Calculated properties

compound & symmetry & case & method & remark & result & experiment \\
\hline
stannite-type Cu$_2$ZnGeTe$_4$ & - & Pd$_{Cu}$ defect, 25% Pd doping & HSE06 & doubtful: the result may have an error that comes from the set-up or the analysis & calculated max. energy gap near E$_F$ 0.235 eV & - \\
LaY$_3$In$_2$ & - & (110) surface slab, thickness ≈ 9 Å, indexed as {10-10} in the underlying hexagonal cell, Ga substituted for the outermost In & PBEsol & - & mean nearest-neighbor separation 2.973 angstrom; out-of-plane distance between the outermost atoms 7.422 angstrom; distance from a substituted site to the nearest host atom in the film 2.844 angstrom & - \\
CaPdIn$_5$ & P4/mmm, no. 123 & neutral V$_{Pd}$ defect, supercell size: 28 atoms, reference: pure elements & r2SCAN+rVV10 & - & energy of formation 1.9 eV & - \\
Cs3Rb3Bi2 & - & (11-20) film, about 10 Å thick & r2SCAN & - & E$_{vac}$ − E$_{CBM}$ 2.3 eV & - \\
PtNiS$_4$ & P-1, no. 2 & - & LDA & - & volume 15 Å³/atom & - \\
BaIn2Ga & Amm2 & (010) surface, 12.6 Å film & PBEsol & - & E$_{surf}$ 0.5 J m⁻² & - \\
ScIn$_6$GaN$_8$ & Pm, no. 6 & neutral V$_{In}$ defect (site 5 of 6), supercell size: 32 atoms, reference: pure elements & PBEsol & - & energy of formation 6.6 eV & - \\
GaAl3As4 & I-42m & - & HSE06 & - & calculated max. energy gap near E$_F$ 2.113 eV; calculated energy of the lowest unoccupied state relative to the highest occupied state 2.113 eV & Ga0.25Al0.75As (alloy, F-43m): band gap = 2.0 eV (300 K, indirect, Schottky barrier photoresponse) \\
Pt$_5$InBi & P4/mmm, no. 123 & - & WC & - & DOS near E$_F$ (about ±0.4 eV) 0.403 states/eV per atom & - \\
Sr$_3$Lu$_4$O$_9$ & R3, no. 146 & - & PBEsol & - & length of lattice vector a 5.830 angstrom; cell length c 24.60 angstrom & - \\
Pd$_2$AuSi$_4$ & R-3m, no. 166 & (10-11) slab, film thickness 10.0 Å & TM & - & DOS near E$_F$ (about ±0.2 eV) 0.320 states/eV per atom & - \\
AgAl$_5$ & P4/mmm, no. 123 & neutral H$_{i}$ defect, 24-atom simulation cell, Al-rich chemical potentials & LDA & doubtful: it includes the strain energy of another functional's geometry & energy of formation 0.3 eV & - \\
ScV3B8 & P6/mmm & neutral Sc vacancy, 48-atom cell, from the pure elements & PBEsol & - & energy of formation 4.7 eV & - \\
Hf3Sn2Se5Te5 & P1 & neutral Se vacancy (site 5 of 5), 30-atom cell, from the pure elements & r2SCAN+D3(BJ) & - & energy of formation 3.6 eV & - \\
Fe$_7$Ga$_3$ & P-1, no. 2 & - & r2SCAN & doubtful: it relaxed to a cell whose proportions differ from the given one's by over 8% & DOS near E$_F$ (about ±0.4 eV) 0.485 states/eV per atom; spin polarization near the Fermi level -33.56 %; max. atomic spin moment m$_s$ 2.697 Bohr magnetons & - \\
YZr5Zn6 & Immm & (001) surface, 14.1 Å film & HSE06 & doubtful: it includes the strain energy of another functional's geometry & E$_{surf}$ 1.8 J m⁻² & - \\